Computed values

Within DFT-r2SCAN, SmIr2Ge2 (P4/nmm) is found to have a resistivity at 300 K (a) of 37 μΩ cm and a resistivity at 300 K (c) of 160 μΩ cm.
TmRuGe (Pnma) was studied in DFT-r2SCAN, where its resistivity at 300 K (a) equals 140 μΩ cm, its resistivity at 300 K (b) equals 45 μΩ cm and its resistivity at 300 K (c) equals 70 μΩ cm.
Within DFT-PBEsol, MnCoGa2 (P4/mmm) is found to have a resistivity at 300 K (a) of 10 μΩ cm and a resistivity at 300 K (c) of 7.7 μΩ cm.
Hf3B4 (Immm) was studied in PBEsol + spin-orbit coupling, where its resistivity at 300 K (a) equals 10 μΩ cm, its resistivity at 300 K (b) equals 20 μΩ cm and its resistivity at 300 K (c) equals 28 μΩ cm.
Within DFT-PBEsol, GdGa (Cmcm) is found to have a resistivity at 300 K (a) of 79 μΩ cm, a resistivity at 300 K (b) of 98 μΩ cm and a resistivity at 300 K (c) of 56 μΩ cm.
Within DFT-PBEsol, MnCo4Ge6 (I-42m) is found to have a resistivity at 300 K (a) of 48 μΩ cm and a resistivity at 300 K (c) of 72 μΩ cm.
Y2Ga2Te (R-3m) was studied in PBEsol + spin-orbit coupling, where its resistivity at 300 K (a) equals 30 μΩ cm and its resistivity at 300 K (c) equals 30 μΩ cm.
Within DFT-r2SCAN, Nb4Mo3Ru (Pmmm) is found to have a resistivity at 300 K (a) of 8.0 μΩ cm, a resistivity at 300 K (b) of 7.9 μΩ cm and a resistivity at 300 K (c) of 11 μΩ cm.
ZnAl (R-3m) was studied in DFT-r2SCAN, where its resistivity at 300 K (a) equals 4.5 μΩ cm and its resistivity at 300 K (c) equals 3.8 μΩ cm.
Zr4AlC2 (Cmcm) was studied in DFT-r2SCAN, where its resistivity at 300 K (a) equals 24 μΩ cm, its resistivity at 300 K (b) equals 47 μΩ cm and its resistivity at 300 K (c) equals 60 μΩ cm.
Within DFT-r2SCAN, MgGa (I41/a) is found to have a resistivity at 300 K (a) of 20 μΩ cm and a resistivity at 300 K (c) of 34 μΩ cm.
Within DFT-r2SCAN, V2P (Pnma) is found to have a resistivity at 300 K (a) of 39 μΩ cm, a resistivity at 300 K (b) of 54 μΩ cm and a resistivity at 300 K (c) of 52 μΩ cm.